First-principles data

When Cu2Mg (Fd-3m) is calculated with revPBE, the B0 is 86 GPa. In experiments on it, the bulk modulus is 89.4 GPa (Voigt average from measured stiffnesses).
We ran r2SCAN on vanadium tetraphosphide (VP4) (C2/c) and found that its B0 is 66 GPa.
We ran r2SCAN on Fe7Zr2 (C2/m) and found that its B0 is 141 GPa.
When lithium (Li) (Im-3m) is calculated with rev-vdW-DF2, the B0 is 14 GPa. Experiment gives it a bulk modulus of 11.402 GPa (bcc, 298 K, annealed).